Computed values

According to r2SCAN molecular dynamics, the recoil ejection of Al from the surface of clean (110)-oriented aluminum surface (kick along the outward normal to the Al atom, which has 11 Al-Al bonds to the surface and lies 1.28 Å below the highest atom, 0.90 nm² cell at 0 K, one trajectory after a recoil of 5.462 eV) has an outward normal displacement of Al at t = 65.33 fs of 3.58 Å, an outward normal displacement of Al at t = 75.57 fs of 4.02 Å, an outward normal displacement of Al at t = 89.58 fs of 4.56 Å, an outward normal displacement of Al at t = 106.39 fs of 5.09 Å and an outward normal displacement of Al at t = 123.64 fs of 5.53 Å.